First-principles data

[LAK on r2SCAN geometries] amorphous Ga-Zn mixed oxide with a molar Ga-to-Zn ratio of 5:1, O atom (bonded to 2 Ga and 1 Zn; 3.12 Å from the defect) at interstitial H (charge -1; as a hydroxyl; nearest metals Ga at 2.4 Å, Ga at 2.5 Å, Ga at 2.6 Å, Ga at 2.6 Å and Ga at 2.9 Å) (remark: such values missed their lab check; a learned potential made the glass; metals trap two of the electrons; includes a lasting rearrangement of the glass): ¹⁷O quadrupole coupling constant (C_Q) = 5.04 MHz
[r²SCAN] amorphous In-Zn mixed oxide with a molar In-to-Zn ratio of 1:3, O atom (neighbours Zn at 1.97 Å (which has 4 O), Zn at 1.98 Å (3 O), Zn at 2.07 Å (4 O), In at 2.31 Å (5 O); 2.62 Å from the defect) at an O vacancy holding one H (charge +1; as H on metal; the missing O was bonded to 2 In and 2 Zn; nearest metals Zn at 1.9 Å, Zn at 2.2 Å, In at 2.4 Å, In at 2.4 Å and Zn at 3.1 Å) (remark: such values missed their lab check; a learned potential made the glass): ¹⁷O quadrupole coupling constant (C_Q) = 1.83 MHz, asymmetry parameter of the nuclear quadrupole interaction = 0.64